Task: estimate the DFT (r2SCAN) result for BaCd2Sb2 in I41/amd, tetragonal.
Answer: net magnetic moment 0.0 μB per atom

Q: What does r2SCAN+rVV10 give for AlTeF in Pbca?
A: The net magnetic moment is 0.0 μB per atom.

Task: estimate the DFT (r2SCAN) result for HgTe3 in C2, monoclinic.
Answer: density 7.09 g/cm³, energy above competing phases 31 meV/atom and cohesive energy 1.89 eV/atom

Q: What does DFT (PBEsol) give for RbK3O in P63/mmc, hexagonal?
A: The net magnetic moment is 0.0 μB per atom.

Task: estimate the hybrid DFT (HSE06) result for defect chalcopyrite HgAl2Te4.
Answer: theoretical least direct gap 1.96 eV and theoretical band gap with spin-orbit coupling 1.67 eV

Task: estimate the hybrid DFT (HSE06) result for ordered InAs0.5P0.5 in P-4m2, tetragonal.
Answer: net magnetic moment 0.0 μB per atom

Task: estimate the DFT (r2SCAN) result for Y2Mo4O15(1 0 0) surface in P21/c, monoclinic.
Answer: surface energy 0.4 J/m²

Task: estimate the r2SCAN+rVV10 result for Ni2SbTe2(0001) surface in P63/mmc, hexagonal (no spin).
Answer: surface energy 0.2 J/m²

Task: estimate the hybrid DFT (HSE06) result for MgGa2GeN4 in Pmn21, orthorhombic.
Answer: volume 12 Å³ per atom

Q: What does r2SCAN+rVV10 give for CrVO2(OH)2(1 0 1) surface in Pmn21, orthorhombic?
A: The surface energy is 1.4 J/m².

Q: What does hybrid DFT (HSE06) give for Ni3SiO5 in C2/m, monoclinic?
A: The theoretical least direct gap is 4.66 eV.

Task: estimate the DFT (r2SCAN) result for MnIr3Al2 in P-3m1, trigonal.
Answer: formation energy -0.9 eV per atom

Q: What does r2SCAN+rVV10 give for K2Na2ZnAs2 in R-3m, rhombohedral?
A: The density is 2.61 g/cm³, the energy above competing phases is 54 meV/atom and the cohesive energy is 2.22 eV/atom.

Task: estimate the G0W0@r2SCAN result for Hf4CN3 in I4/mmm, tetragonal (start: r²SCAN).
Answer: lifetime of electrons at 2 eV by G0W0 9.7 fs, inelastic mean free path of electrons at 2 eV by G0W0 9.2 nm, lifetime of holes at 2 eV by G0W0 10.3 fs, inelastic mean free path of holes at 2 eV by G0W0 8.4 nm and inelastic mean free path of electrons at 5 eV by G0W0 1.3 nm

Q: What does r2SCAN+U give for copper tungstate in P21/c, monoclinic (remark: the magnetic order is undecided)?
A: The net magnetic moment is 0.2 μB per atom.

Task: estimate the DFT (r2SCAN) result for SnBrF in Pnma, orthorhombic.
Answer: electronic permittivity 4.05, lowest optical vibration at Γ -28 cm⁻¹ and highest vibration at Γ, with the longitudinal shift 376 cm⁻¹